Computed values

MgAg8Ga2 in C2/m was studied in r2SCAN, where its density of states at the Fermi energy equals 0.24 per eV per atom.

Ti7S12 in P-1 was studied in r2SCAN, where its density of states at the Fermi energy equals 0.44 per eV per atom.

Within r2SCAN, Y2ZrIr4Ga3 in P-4m2 is found to have a density of states at the Fermi energy of 0.44 per eV per atom.

Within r2SCAN, η2-AlCu in No. 12 is found to have a density of states at the Fermi energy of 0.19 per eV per atom.

AuMgSb in No. 216 was studied in r2SCAN, where its density of states at the Fermi energy equals 0.13 per eV per atom.

Within r2SCAN, NbTi in No. 11 is found to have a density of states at the Fermi energy of 1.19 per eV per atom.

Within r2SCAN, Al2La3 in No. 71 is found to have a density of states at the Fermi energy of 0.62 per eV per atom.

PdLa2Sr in No. 63 was studied in r2SCAN, where its density of states at the Fermi energy equals 0.89 per eV per atom.

MnTi2 in No. 63 was studied in r2SCAN, where its density of states at the Fermi energy equals 0.77 per eV per atom.

Within r2SCAN, BiInTi in No. 70 is found to have a density of states at the Fermi energy of 0.67 per eV per atom.

Within r2SCAN, Sc5Sb4S in I4/mmm is found to have a density of states at the Fermi energy of 0.26 per eV per atom.

Within r2SCAN, ordered W0.5Mo0.5CoP2 in No. 187 is found to have a density of states at the Fermi energy of 0.46 per eV per atom.

Ba2BiTeO6 in Fm-3m was studied in r2SCAN, where its density of states at the Fermi energy equals 0.17 per eV per atom.

Within r2SCAN, Ga2AgNi2 in No. 127 is found to have a density of states at the Fermi energy of 0.44 per eV per atom.

Within r2SCAN, Zr2VPdN in P4/mmm is found to have a density of states at the Fermi energy of 0.32 per eV per atom.

AlPd6Sb2 in No. 189 was studied in r2SCAN, where its density of states at the Fermi energy equals 0.18 per eV per atom.